Simulation summary

GeAsSe [Pnna], interstitial Fe | DD-RSH-CAM (remark: this charge state isn't settled) | nearest-neighbor Fe-Se distance (charge state +2): 2.53 Å | nearest-neighbor Fe-As distance (charge state 0): 2.56 Å
gas-phase reaction ZnMe(NHiPr) → ZnMe(NH2) + propene | CCSD(T)//PBE0-D3(BJ) (remark: not checked against measurements) | ΔH‡ (298 K), one step: 264.8 kJ/mol